Calculated properties

r2SCAN with HSE06 band edges gives an O self-interstitial in magnesium selenite in Pnma (under the most favorable growth conditions for the defect) a defect formation energy at mid-gap of 2.72 eV. r2SCAN+rVV10 predicts that a cotunnite-type europous chloride(100) slab (Cl-terminated, with Cl beneath, from the bulk band edges) has an IP of 4.61 eV.